DFT results

compound; symmetry; system; method; remark; mean outward shift of the defect site's first shell of neighbours [Å]; largest shift of a host atom [Å]
ScTiSnN (scandium titanium tin nitride); P6_3mc; neutral titanium-on-tin antisite defect, 32-atom cell; r2SCAN; -; -0.004; 0.063
In4Ga3Sb7 (indium gallium antimonide); R3; neutral missing gallium atom, 28-atom cell; r2SCAN; -; -0.266; 0.347
Sr-Cu compound SrCu12; C2/m; neutral missing copper atom (12-fold site), 26-atom cell; r2SCAN; -; -0.010; 0.219
LuFe2Si2; I4/mmm; neutral Si vacancy, 25-atom cell; r2SCAN; doubtful; -0.224; 0.249